First-principles data

Crystal & Functional & Remark & Exchange frequency per pathway with a surface atom at 25 °C [s⁻¹] & Exchange frequency per pathway with a surface atom at 100 °C [s⁻¹] & Exchange frequency per pathway with a surface atom at 250 °C [s⁻¹] & Exchange frequency per pathway with a surface atom at 400 °C [s⁻¹] \\
\hline
Re adatom on Cu(100) & transition-state theory on PBEsol with r2SCAN+rVV10's prefactor & the same calculation in r2SCAN+rVV10 missed its lab check on barriers; functionals disagree on its spin; the prefactor is assumed, and may be tenfold off & 2700 & 170000 & 1.9e+07 & 2.6e+08 \\